First-principles data

DFT-r2SCAN run on CuYSrS₃ [P2₁/m] finished: VB1–VB2 splitting = 0.17 eV